{"compound": "Si0.5Ge0.5(100)-(2×1), with one H on each dimer atom", "system": "reaction Si-H* + Si2Cl6 → Si-Si(SiCl3)Cl2* + HCl (ligand exchange on a hydrogen-ended surface; SiCl3 = trichlorosilyl), 1.22 nm² cell", "method": "r2SCAN+rVV10", "remark": "one random arrangement of the alloy", "R(H-Cl) in the transition-state geometry, new bond [Å]": 1.89, "d(Si–Si) at the TS (bond formed) [Å]": 2.73, "d(Si–H) at the TS (bond cleaved) [Å]": 1.73, "d(Si–Cl) at the TS (bond cleaved) [Å]": 2.92, "minimum possible magnitude of the imaginary frequency at the saddle point [cm⁻¹]": 486}
{"compound": "amorphous SiO2 with 4.1 OH per nm²", "system": "reaction O-H* + SiMe2Cl2 → O-SiMe2Cl* + HCl (first ligand exchange), 1.45 nm² cell", "method": "r2SCAN+rVV10", "remark": "one patch of a glass that a learned potential made", "saddle-point distance R(H···Cl) of the bond formed in the reaction [Å]": 2.46, "saddle-point distance R(Si···O) of the bond formed in the reaction [Å]": 2.05, "saddle-point distance R(H···O) of the bond formed in the reaction [Å]": 1.52, "transition-state O-H bond length, shorter of the two bonds broken [Å]": 0.98, "transition-state O-H bond length, longer of the two bonds broken [Å]": 1.02, "TS bond length of the scissile Si-Cl bond [Å]": 2.32}